DFT results

We ran r2SCAN with semicore states on a Zn atom (bonded to 5 O at 1.95 to 2.33 Å) in amorphous multicomponent oxide with In, Ga and Zn cations in a mole ratio of 1:2:1 (defect-free quenched configuration #1) (remark: such values missed their lab check; a learned potential made the glass) and found that its electric quadrupole interaction constant C_Q(⁶⁷Zn) is 14.9 MHz.

When a Hf atom (bonded to 6 O at 1.99 to 2.25 Å; 2.4 Å from the defect's centre; 0.5 Å into the amorphous HfO2 from the interface) at an O vacancy (charge 0; 1.6 Å into the amorphous In3GaZn2O8 from the interface) in a stack of amorphous HfO<sub>2</sub>/amorphous In<sub>3</sub>GaZn<sub>2</sub>O<sub>8</sub> heterostructure is calculated with HSE06 ΔSCF (remark: atoms' shifts narrowly missed their lab check; one small model of the interface; the frozen core made Hf's shifts 21% too large in test molecules), the ΔE<sub>B</sub>(Hf 4f) referenced to the average line position inside the a-HfO<sub>2</sub> layer without the defect is 0.06 eV.

We ran BEEF-vdW on rev-vdW-DF2 geometries on an ordered monolayer of the carboxylic acid C12H24O2 (R-COOH → RCOO* + H*, R = undecyl, H* on a surface anion) on Al<sub>2</sub>O<sub>3</sub>(0001) (α phase, clean surface) (remark: not checked against measurements; a small difference, which magnifies errors) and found that its ΔE per added molecule (2.56 → 3.41 molecules/nm², ΔE < 0 favorable) is -3.5 eV and its ΔE per added molecule (3.41 → 5.11 molecules/nm², ΔE < 0 favorable) is -1.7 eV.

When α-PbO2-type TiO2 with 2 Sc for Ti and 2 Sb for Ti in 8 formula units (lowest arrangement found, stress-free) is calculated with HSE06 on r2SCAN+rVV10 geometries (remark: the same calculation in r2SCAN+rVV10 missed its lab check; the α-PbO2-type cell is partly reconstructed; these methods wrongly put other TiO2 phases below rutile; the α-PbO2-type cell's phonons weren't tested), the total energy referenced to the rutile polymorph is -30.3 meV per formula unit.

When a free-standing (100) film of 2 cation layers cut from rutile (P42/mnm) SnO2 (bare) is calculated with HSE06 on r2SCAN+rVV10 geometries (remark: not checked against measurements; the k-mesh can miss a band edge), the electron affinity measured from the bulk E<sub>C</sub> to the mean of the two surface vacuum levels is 6.22 eV.

We ran rev-vdW-DF2//r2SCAN+rVV10 on the etch step (*Si)SnF3 + HF(g) → *SiH + SnF4(g) (HF breaking the last Sn-Si back bond; once the site has reacted with 2 F2; Sn in place of the reacting Si atom) on silicon (100) surface in the 2×1 reconstruction with one fluorine atom at each end of every dimer (periodic slab with a lateral area of 1.18 nm²) (remark: not checked against measurements; may include the relief of strain in an etched pit) and found that its E<sub>rxn</sub> (non-interacting products minus non-interacting reactants) is 0.71 eV, its final-state energy relative to the separated reactants (products still adsorbed) is 0.41 eV and its energy required to desorb the volatile reaction product is 0.30 eV.

We ran DFT-PBEsol on a 6-atom Pt cluster on Ag(111) (lowest form found, unreacted with the surface) (remark: the same calculation in r2SCAN+rVV10 missed its lab check; the program warned about an electronic state) and found that its per-atom atomisation energy of the adsorbed cluster into gas-phase atoms, leaving the clean slab is 5.28 eV.

We ran r2SCAN on HSE06 geometries on the F<sub>i</sub>-C<sub>i</sub> associate in 4H-silicon carbide (P6<sub>3</sub>mc) (4H polytype, charge -2, spin 1/2, about Cs symmetry, nucleus: F with 4 Si at 1.91 to 2.05 Å, part of the defect, 2.39 Å from the atom with the most spin) (remark: in a test radical the isotropic part was over 25% off the all-electron value) and found that its isotropic ¹⁹F hyperfine coupling constant is -8.92 MHz and its ¹⁹F axial hyperfine parameter (A∥ − a<sub>iso</sub>)/2 is 3.80 MHz.

We ran DFT-r2SCAN on Zr on In's site in ZnInGaO4 (R3m) (ordered model, charge +1) and found that its on-site spring constant k<sub>min</sub> of zirconium in the most compliant direction is 11.2 eV/Å², its on-site IFC of Zr (intermediate axis) is 22.1 eV/Å² and its on-site IFC of Zr (stiffest axis) is 22.1 eV/Å².

When an extra F atom in amorphous W2N (mean over cells, no tunneling) is calculated with PBEsol + harmonic transition-state theory on rescaled r2SCAN geometries and vibrations (remark: not checked against measurements; the glass itself settled at a site, which makes this unsure; a most stable site has a host atom moved to another place, and a lower one may have been missed; a cell of the glass isn't fully settled; leaves out a cell with no converged saddle; for H in metallic glasses such barriers are mostly above the measured ones; a learned potential made the glass; may be off by several orders of magnitude), the base-10 logarithm of the diffusivity in m²/s at 25 °C is -56.1, the base-10 logarithm of the diffusivity in m²/s at 100 °C is -46.2 and the base-10 logarithm of the diffusivity in m²/s at 400 °C is -28.7.

When C on Si's site near the interface of SiO2 on the polar faces of 4H-SiC (0.8 Å into the 4H-SiC from interface 1, the Si face, (0001), of 4H-SiC against SiO2) is calculated with DFT-HSE06 (remark: one site in one model; a metastable level; this method missed its lab check), the 0/-1 CTL referenced to the 4H-SiC VBM is 3.01 eV and the -1/-2 CTL referenced to the 4H-SiC VBM is 2.97 eV.

When the gas-phase reaction Hf(NMe2)4 → Hf(NMe2)3 + NMe2 is calculated with ωB97M(2)//PBE0-D3(BJ) (remark: not checked against measurements), the bond dissociation enthalpy at 298 K is 398.0 kJ mol⁻¹.

We ran PBE0-D3(BJ)//ωB97X-D3(BJ) on the reaction Al(CF<sub>3</sub>)(g) → Al(g) + CF<sub>3</sub>(g) (remark: not checked against measurements) and found that its BDE(0 K) is 2.85 eV.

We ran r2SCAN+rVV10 on the reaction O-Hf(NEt2)3* + H2O → O-Hf(NEt2)2(OH)* + HNEt2 (co-reactant's ligand exchange; following O-H* + Hf(NEt2)4 → O-Hf(NEt2)3* + HNEt2; the grafted Hf is bonded to two O of the surface) on m-HfO<sub>2</sub>(-111) surface with mixed hydroxylation, 2.3 bridging and 2.3 terminal OH per nm² (1.31 nm² slab cell) and found that its zero-point correction to E<sub>a</sub> from the adsorbed state is -0.10 eV, its change in the transition-state energy on including ZPE, versus separated reactants is 0.02 eV, its ΔE<sub>ZPE</sub> of adsorption, prior to reaction is 0.12 eV and its ZPE contribution to the overall reaction energy, with reactants and products both at infinite separation is 0.11 eV.

When the H<sub>i</sub>-Vac<sub>Si</sub> associate in β-silicon nitride (P6<sub>3</sub>/m) (charge -3, Cs symmetry, atom: the defect's H, with 1 N as neighbours) is calculated with DFT-r2SCAN, the single-atom spring constant k<sub>max</sub> along the stiffest direction with all other atoms clamped is 37.0 eV/Å², the on-site IFC (intermediate axis, other atoms fixed) is 4.48 eV/Å², the minimum principal value of the onsite force-constant tensor Φ<sub>ii</sub> (all other atoms clamped) is 1.50 eV/Å² and the H − D isotopic difference in harmonic zero-point vibrational energy (ZPVE) is 86 meV.

We ran HSE06 + Boltzmann transport with a constant mean free path on δ′-LiAl<sub>3</sub> (Pm-3m) (r2SCAN-relaxed structure) (remark: the same calculation in r2SCAN missed its lab check; the mean Hall coefficient's sign depends on the scattering that is assumed) and found that its ordinary R<sub>H</sub> at 295 K (low-field limit, negative if electron-like) is -0.134 ×10⁻¹⁰ m³/C.

When an O atom (bonded to 2 Ga and 1 Zn; 2.80 Å from the defect) at interstitial H (charge +1; as a hydroxyl; nearest metals Ga at 2.5 Å, Ga at 2.5 Å, Zn at 2.6 Å, Zn at 2.9 Å and Ga at 3.1 Å) in amorphous Ga-Zn oxide (Ga:Zn = 5:1) is calculated with LAK on r2SCAN geometries (remark: such values missed their lab check; a learned potential made the glass), the nuclear quadrupole coupling constant C_Q of ¹⁷O is 5.00 MHz.

When gaseous Mo(NtBu)(NH2) (name: amido(tert-butylimido)molybdenum) is calculated with ωB97M-V//ωB97X-D3(BJ), the cation relaxation energy (E<sub>relaxed</sub> − E<sub>neutral</sub> geometry) is -0.66 eV and the anion relaxation energy (E<sub>relaxed</sub> − E<sub>neutral</sub> geometry) is -0.06 eV.

We ran r2SCAN-D4//ωB97X-D3(BJ) on the gas-phase dissociation TeMe(vinyl) → Te(vinyl) + CH3 (remark: not checked against measurements) and found that its BDE(0 K) is 2.04 eV.

We ran r2SCAN+rVV10 on a full inhibitor layer of phenol (bound by phenol + OH* → C6H5O* + H2O) on a-SiO<sub>2</sub> with a surface OH coverage of 4.1 per nm² (A = 1.45 nm², θ = 4.1 molecules nm⁻²) (remark: one patch of a glass that a learned potential made; the slab has a lower form; this layer may not form) and found that its top of the occupied states of the slab on the absolute (vacuum) energy scale is -5.48 eV and its energy of the slab's lowest empty electronic level with the vacuum level at zero is -1.27 eV.

When a Zn atom (bonded to 4 O; 3.32 Å from the defect) at interstitial H (charge -1; as a hydroxyl; nearest metals Zn at 2.2 Å, In at 2.4 Å, Zn at 2.5 Å, In at 2.6 Å and Zn at 2.6 Å) in amorphous In-Zn oxide (In:Zn = 1:3) is calculated with DFT-r2SCAN (remark: not checked against measurements; a learned potential made the glass; it may ionize in a larger cell; metals trap two of the electrons, and in HSE06 such forms are almost never as stable as charge +1; includes a lasting rearrangement of the glass; without the cell's charged background, about 0.2 eV higher per unit of positive charge; with the core hole its sign may differ), the Zn 1s XPS binding energy shift (initial-state approximation) referenced to the mean of all Zn sites in the defect-free film is -0.12 eV and the initial-state Zn 1s core-level shift (CLS) from the same atom's binding energy in the pristine structure is 0.09 eV.

When the Σ5 (310)[001] symmetric tilt grain boundary in rock-salt MgO is calculated with DFT-PBEsol (remark: not checked against measurements), the work of separation, W<sub>sep</sub> is 1.39 J/m².

We ran LC-ωPBE-D3(BJ)/SMD//B3LYP-D4 with no outer waters on the aqueous conversion of [Cd(C3H2O4)(H2O)6] (distorted capped trigonal prismatic, singlet, ligand bound by 1 carboxyl O) to [Cd(C3H2O4)(H2O)5] (octahedral, singlet, ligand bound by 1 carboxyl O) (balanced by liquid water; ligand, in any protonation state: malonate) (remark: not checked against measurements) and found that its ΔG⦵ at 25 °C is -16.4 kJ mol⁻¹.

When a shorted capacitor of polar (Pca21) ZrO2 (001) between CoAl(110) electrodes (8 cation planes thick, CsCl-type CoAl strained to fit the film, abrupt single-domain model, polarization counted from cubic fluorite) is calculated with LDA on r2SCAN+rVV10 geometries (remark: not checked against measurements; the electrode is strained by up to 6.5%; sensitive to spin), the out-of-plane electric field E<sub>film</sub> (negative if opposed to the polarization P) is 4.0 MV/cm.

We ran PBE0-D3(BJ) on the gas-phase reaction TaHBr4 → TaBr3 + HBr (remark: not checked against measurements; a ground state's spin is unsure) and found that its enthalpy of reaction at 298 K is 245.6 kJ mol⁻¹ and its ΔS<sub>rxn</sub> at 298 K and 1 bar is 171 J/(mol K).

When gaseous P(NMe2)3 is calculated with PBE0-D3(BJ), the shortest P–N bond distance between the central atom and a ligand is 1.694 Å, the upper end of the range of central P to ligand N distances is 1.734 Å, the intrinsic atomic orbital charge on the central P is 0.92 e and the QTAIM atomic charge q(P) at the central atom is 2.10 e.

We ran rev-vdW-DF2 on a 5-layer stack of BN in Ab Bc Ab Ba Cb stacking (site order: bottom to top, uppercase = anion) (remark: not checked against measurements) and found that its separation of the closest atomic planes of layers 1 and 2 (numbered bottom to top) is 3.272 Å, its separation of the closest atomic planes of layers 2 and 3 (numbered bottom to top) is 3.258 Å, its separation of the closest atomic planes of layers 3 and 4 (numbered bottom to top) is 3.275 Å and its separation of the closest atomic planes of layers 4 and 5 (numbered bottom to top) is 3.273 Å.

We ran rev-vdW-DF2 on an ordered monolayer of the thiol C11H22S (R-SH → RS* + ½ H2, R = undec-10-enyl) on adsorbate-free Mo(110) surface (grafting density 4.77 molecules/nm², 1 per simulation cell) (remark: this kind of calculation missed its lab check; such changes were mostly too negative) and found that its WF shift vs. uncoated substrate is -1.70 eV.

We ran r2SCAN + Boltzmann transport with a constant relaxation time on MgCu2-type Ni<sub>2</sub>Sc (r2SCAN-relaxed structure) (remark: this method missed its lab check on Hall coefficients for a constant mean free path) and found that its ordinary R<sub>H</sub> at 295 K (low-field limit, negative if electron-like) is 3.37 ×10⁻¹⁰ m³/C.

When Pca2₁ Hf<sub>0.5</sub>Zr<sub>0.5</sub>O<sub>2</sub> with 6.25% Ca on cation sites, compensated by vacancies on 3.12% of O sites (biaxially strained (-2%) (111) film, one Hf<sub>15</sub>Zr<sub>15</sub>Ca<sub>2</sub>O<sub>62</sub> special quasi-random supercell, monodomain state, direction 1 the long axis and direction 3 the polar axis, with P measured from fluorite) is calculated with r2SCAN+rVV10, the clamped-ion e33 is 0.56 C/m², the e33, ionic part is -2.37 C/m² and the elastic stiffness coefficient C33, clamped-ion contribution is 443 GPa.

We ran transition-state theory on rev-vdW-DF2//r2SCAN+rVV10 on the reaction SiMe2(NMe2)2 → SiMe2(NMe2)* + NMe2* (SiMe2(NMe2)2 = bis(dimethylamino)dimethylsilane) on Pt(111) (clean surface) (cell footprint 1.07 nm², gas pressure set to 10 Pa) (remark: this method missed its lab check on sticking probabilities; its electronic state is in doubt; with estimated vibrations) and found that its log10[k(250 °C)/s⁻¹] for the adsorbed precursor state reacting is 3.4.

When an O atom (of a hydroxyl; neighbours Zn at 1.94 Å (which has 4 O), In at 2.33 Å (4 O), In at 2.47 Å (7 O); H at 0.976 Å; 0.98 Å from the defect) at interstitial H (charge -1; as a hydroxyl; nearest metals Zn at 2.4 Å, Zn at 2.5 Å, In at 2.6 Å, In at 2.6 Å and In at 2.8 Å) in a-InZnO (In:Zn = 1:2) is calculated with HSE06 on r2SCAN geometries (remark: such values missed their lab check; a learned potential made the glass; it may ionize in a larger cell; metals trap two of the electrons, and in HSE06 such forms are almost never as stable as charge +1; includes a lasting rearrangement of the glass), the nuclear quadrupole coupling constant C_Q of ¹⁷O is -5.66 MHz and the EFG tensor asymmetry is 0.32.